{"compound": "V3O4", "space_group": "I41/amd", "method": "a study of an altermagnet's splitting in HSE06 (with r2SCAN+U's k-mesh correction)", "mean AM spin splitting at the HSE06 level [eV]": 0.083}
{"compound": "CoTeO3", "space_group": "Pnma", "method": "a study of an altermagnet's splitting in HSE06 (with r2SCAN+rVV10's k-mesh correction)", "mean AM spin splitting at the HSE06 level [eV]": 0.017}
{"compound": "YFeO3", "space_group": "P63/mmc", "method": "a test of r2SCAN+U's magnetic order (no splitting calculated)", "mean AM spin splitting at the HSE06 level [eV]": 0.000}
{"compound": "MnCl2", "space_group": "Pbcn", "method": "a study of an altermagnet's splitting in HSE06 (with r2SCAN+U's k-mesh correction)", "mean AM spin splitting at the HSE06 level [eV]": 0.050}
{"compound": "Mn2HF3", "space_group": "P21", "method": "a test of r2SCAN+U's magnetic order (no splitting calculated)", "mean AM spin splitting at the HSE06 level [eV]": 0.000}
{"compound": "FeOCl", "space_group": "Pmn21", "method": "a study of an altermagnet's splitting in HSE06 (with r2SCAN+U's k-mesh correction)", "mean AM spin splitting at the HSE06 level [eV]": 0.007}
{"compound": "Sm2Tc2O7", "space_group": "Fd-3m", "method": "a test of r2SCAN's magnetic order (no splitting calculated)", "mean AM spin splitting at the HSE06 level [eV]": 0.000}
{"compound": "epsilon-FeO(OH)", "method": "a study of an altermagnet's splitting in HSE06 (with r2SCAN's k-mesh correction)", "mean AM spin splitting at the HSE06 level [eV]": 0.095}
{"compound": "CoBrCl", "space_group": "I212121", "method": "a study of an altermagnet's splitting in HSE06 (with r2SCAN+U+rVV10's k-mesh correction)", "remark": "from a coarse k-mesh", "mean AM spin splitting at the HSE06 level [eV]": 0.071}
{"compound": "wurtzite-stannite Cu2FeSnS4", "method": "a test of r2SCAN's magnetic order (no splitting calculated)", "mean AM spin splitting at the HSE06 level [eV]": 0.000}
{"compound": "FeCr2Cl6", "space_group": "Pnnm", "method": "a test of r2SCAN+U+rVV10's magnetic order (no splitting calculated)", "mean AM spin splitting at the HSE06 level [eV]": 0.000}
{"compound": "Li2TiCl4", "space_group": "Imma", "method": "a test of r2SCAN+U+rVV10's magnetic order (no splitting calculated)", "mean AM spin splitting at the HSE06 level [eV]": 0.000}
{"compound": "MnO(OH)", "space_group": "P21", "method": "a test of r2SCAN+U's magnetic order (no splitting calculated)", "mean AM spin splitting at the HSE06 level [eV]": 0.000}
{"compound": "Mn2FeOF5", "space_group": "Pmn21", "method": "DFT-HSE06", "remark": "from a coarse k-mesh", "mean AM spin splitting at the HSE06 level [eV]": 0.001}
{"compound": "ZnCo2O3", "space_group": "Cc", "method": "a test of r2SCAN's magnetic order (no splitting calculated)", "mean AM spin splitting at the HSE06 level [eV]": 0.000}
{"compound": "CoMoO(PO4)", "space_group": "Pnma", "method": "a study of an altermagnet's splitting in HSE06 (with r2SCAN+U's k-mesh correction)", "remark": "from a coarse k-mesh", "mean AM spin splitting at the HSE06 level [eV]": 0.010}
{"compound": "AgMnF3", "space_group": "Pnma", "method": "a study of an altermagnet's splitting in HSE06 (with r2SCAN's k-mesh correction)", "remark": "from a coarse k-mesh", "mean AM spin splitting at the HSE06 level [eV]": 0.003}
{"compound": "CrTh2VS6", "space_group": "P21/c", "method": "a test of r2SCAN's magnetic order (no splitting calculated)", "mean AM spin splitting at the HSE06 level [eV]": 0.000}
{"compound": "Li2Mn2OTe2", "space_group": "Cmcm", "method": "a test of r2SCAN's magnetic order (no splitting calculated)", "mean AM spin splitting at the HSE06 level [eV]": 0.000}
{"compound": "CdFe2SiN4", "space_group": "Pmn21", "method": "a study of an altermagnet's splitting in HSE06 (with r2SCAN's k-mesh correction)", "remark": "from a coarse k-mesh", "mean AM spin splitting at the HSE06 level [eV]": 0.033}
{"compound": "Fe2Se3", "space_group": "Cc", "method": "DFT-HSE06", "remark": "from a coarse k-mesh", "mean AM spin splitting at the HSE06 level [eV]": 0.034}
{"compound": "KCuO2", "space_group": "Cmcm", "method": "a test of r2SCAN's magnetic order (no splitting calculated)", "mean AM spin splitting at the HSE06 level [eV]": 0.000}
{"compound": "MnWCl7", "space_group": "P1", "method": "a test of r2SCAN+rVV10's magnetic order (no splitting calculated)", "mean AM spin splitting at the HSE06 level [eV]": 0.000}
{"compound": "MnSnO3(OH)", "space_group": "Cc", "method": "a test of r2SCAN+rVV10's magnetic order (no splitting calculated)", "mean AM spin splitting at the HSE06 level [eV]": 0.000}